DFT results

compound, functional, formation energy [eV per atom], lab value
cubic MoC, HSE06 hybrid DFT, 0.17, MoC (phase not stated): formation enthalpy -2 kcal/mol (298 K)